With r²SCAN+rVV10, we obtain for amorphous (SiO2)0.851(Y2O3)0.149 (remark: a learned potential made the glass) a specific heat capacity in the harmonic approximation at 500 K of 0.788 J g⁻¹ K⁻¹ and a specific heat capacity in the harmonic approximation at 600 K of 0.834 J g⁻¹ K⁻¹.
Calculations on amorphous (Al2O3)0.259(TiO2)0.519(La2O3)0.222 with r²SCAN (remark: a learned potential made the glass) yield a dielectric constant κ (static) of 18.170.